W(110) (clean surface), surface W atom (bonded to H and 10 W; level with the adsorbate-free surface's top heavy atom) beside intact adsorbed acetone, adsorption density 0.88 nm⁻² by PBEsol ΔSCF on r2SCAN+rVV10 geometries (remark: its lab check passed, but had no case like this) => core-level W 4f7/2 binding energy (from the Fermi level, calibrated to one measured line) 31.18 eV, core-level W 4f7/2 binding-energy shift (relative to the substrate's own line) -0.21 eV